[r2SCAN-L] tetragonal CaScTiPt2 (space group I-4m2): density of states within about 0.2 eV of the Fermi level = 0.864 states/eV per atom
[PBEsol] monoclinic Hf3AuGa3 (space group C2/m), (100) slab, 9.6 Å film: density of states within about 0.2 eV of the Fermi level = 0.758 states/eV per atom
[r2SCAN] orthorhombic Co2In3AgCu4 (space group Amm2): density of states within about 0.4 eV of the Fermi level = 0.383 states/eV per atom, spin polarisation near the Fermi level = -27.50 %, largest spin moment on one atom = 1.855 μB
[rev-vdW-DF2] orthorhombic Mg2TaN3 (space group Cmc2_1), (100) slab, 15.2 Å film (remark: doubtful: it includes the strain energy of another functional's geometry): surface energy = 1.44 J/m²
[r2SCAN] Ti4CuZn, (110)-oriented film, about 10 Å thick, with Ni for the outermost Cu: density of states within about 0.2 eV of the Fermi level = 0.731 states/eV per atom, spin polarisation near the Fermi level = 4.88 %, largest spin moment on one atom = 1.165 μB
[r2SCAN+rVV10+SOC] tetragonal La3GeN (space group P4/mbm): density of states within about 0.2 eV of the Fermi level = 0.790 states/eV per atom
[HISS] Hf2Zr5TiC4N4 (space group C2/m): density of states within about 0.4 eV of the Fermi level = 0.234 states/eV per atom
[r2SCAN+rVV10] cubic InNiSn (space group F-43m): density of states within about 0.4 eV of the Fermi level = 0.347 states/eV per atom
[PBEsol] tetragonal PrCu2P2 (space group P4/nmm): magnetic moment = 0.43 μB per atom
[r2SCAN] tetragonal Pt5PbP (space group P4/mmm): density of states within about 0.4 eV of the Fermi level = 0.350 states/eV per atom
[HSE06] monoclinic CuHg2InSe4 (space group Cm), (010) slab, 4.2 Å film: electron affinity = 3.71 eV
[PET-MAD-S 1.6+D3(BJ) (machine-learned potential)] cubic ordered CdSe0.25S0.75 (space group P-43m): energy of mixing from CdS and CdSe in the F-43m structure = 3.132 meV/atom
[MACE-MPA-0 (machine-learned potential)] hexagonal Sr3InO (space group P6_3/mmc): lowest optical phonon at the zone centre (negative if imaginary) = 13.29 cm⁻¹
[PBEsol+DMFT] orthorhombic Sr4FePtO8 (space group Cmmm): largest lasting moment of a d shell in the paramagnet = 3.784 μB, largest instantaneous moment of a d shell = 3.922 μB
[LDA] orthorhombic NiSnSb (space group Pmn2_1), (110) slab, 8.7 Å film: density of states within about 0.2 eV of the Fermi level = 0.471 states/eV per atom
[optPBE-vdW] monoclinic ordered Hf0.5Ti0.5Se1.25Te0.75 (space group Pm) (remark: doubtful: it includes the strain energy of another functional's geometry): formation energy = -1.06 eV per atom